Calculated properties

1. Si-rich hydrogenated amorphous silicon nitride (a-SiN:H, 13 at.% H, Si₅₂N₅₆H₁₆ supercell), one N2 molecule: rev-vdW-DF2 on r2SCAN+rVV10 geometries (remark: not checked against measurements; the glass is a bond-switching model; for the intact gas, which may also react with the glass) solution energy at the most stable site (relative to the free gas, negative if bound, median of 5 cells) 0.04 eV
2. glassy Hf₂Si₂O₅N₂, one H2O molecule: r2SCAN+rVV10 (remark: not checked against measurements; a learned potential made the glass; for the intact gas, which may also react with the glass) solution energy at the most stable site (relative to the free gas, negative if bound, median of 5 cells) -1.32 eV, median of the minimum-energy-site solution energies of 5 cells (ZPVE included, free gas as reference, negative means bound) -1.20 eV
3. amorphous Na2Si2O5, one N2 molecule: r2SCAN+rVV10 (remark: not checked against measurements; a learned potential made the glass) solution energy at the most stable site (relative to the free gas, negative if bound, median of 5 cells) -0.10 eV, median of the minimum-energy-site solution energies of 5 cells (ZPVE included, free gas as reference, negative means bound) -0.05 eV
4. amorphous As2Se3, one CO molecule: PBE0-D3(BJ) on r2SCAN+rVV10 geometries (remark: not checked against measurements; a learned potential made the glass) solution energy at the most stable site (relative to the free gas, negative if bound, median of 5 cells) -0.22 eV
5. glassy GeSe₂, one Kr atom: PBE0-D3(BJ) on r2SCAN+rVV10 geometries (remark: not checked against measurements; a learned potential made the glass; in some cells counted from a lower form of the glass) solution energy at the most stable site (relative to the free gas, negative if bound, median of 5 cells) -0.22 eV
6. amorphous SiBCN with 8% H (modelled as Si28B24N54C8H10), one NO molecule: rev-vdW-DF2 on r2SCAN+rVV10 geometries (remark: not checked against measurements; the glass is a bond-switching model; the search can miss sites where the gas takes an electron or reacts; for the intact gas, which may also react with the glass; in some cells counted from a lower form of the glass, or a structure isn't fully relaxed, or another electronic state may be lower) solution energy at the most stable site (relative to the free gas, negative if bound, median of 5 cells) -0.44 eV
7. glassy Ta₃N₅, one N2 molecule: rev-vdW-DF2 on r2SCAN+rVV10 geometries (remark: not checked against measurements; a learned potential made the glass; for the intact gas, which may also react with the glass) solution energy at the most stable site (relative to the free gas, negative if bound, median of 5 cells) 1.26 eV
8. amorphous SiOₓ with x = 1.5 (modelled as Si44O66), one N2 molecule: rev-vdW-DF2 on r2SCAN+rVV10 geometries (remark: not checked against measurements; the glass is a bond-switching model; in some cells a lower site may be missing) solution energy at the most stable site (relative to the free gas, negative if bound, median of 5 cells) -0.25 eV